First-principles data

formula	system	method	remark	C_Q(⁶⁷Zn) [MHz]
amorphous InGaZnO4 of low density (5.24 g/cm³)	Zn atom (bonded to 3 O; to 4 O without the defect; 3.29 Å from the defect) at interstitial H (charge -1; as H on metal; nearest metals In at 1.9 Å, In at 2.1 Å, Ga at 3.1 Å, Zn at 3.3 Å and Zn at 3.5 Å)	HSE06 on r2SCAN geometries	such values missed their lab check; a learned potential made the glass; usually not the lowest form at this charge	47.2